Q: What does PBEsol on HSE06 geometries give for Sc_i in silicon (Si) (charge +2, spin 1/2, about C3v symmetry, nucleus: Si with 4 Si at 2.34 to 2.48 Å and 1 Sc at 2.83 Å, 2.83 Å from the atom with the most spin, mean of 3 alike) (remark: the isotropic part lacks core polarization)?
A: The A_iso(²⁹Si) is -3.18 MHz and the ²⁹Si anisotropic hyperfine parameter b (with A∥ = a + 2b) is -6.04 MHz.

Task: estimate the r2SCAN-D4//ωB97X-D3(BJ) result for the gas-phase dissociative electron attachment e⁻ + WCl4(OH) → WCl3(OH) + Cl⁻ (remark: not checked against measurements).
Answer: thermochemical onset at 0 K -0.18 eV